First-principles data

PBEsol+SOC run on V2MnBr6 (C2/m), ultrathin sheet, 1 layer (remark: not the ground state) finished: largest single-site spin moment (m_max) = 4.423 μB, largest absolute orbital contribution to an atom's magnetic moment = 0.010 μB